DFT results

crystal, space group, functional, bulk elastic modulus [GPa]
Ga3AlCoRuSc3, P-6, MACE-MPA-0 (machine-learned potential), 106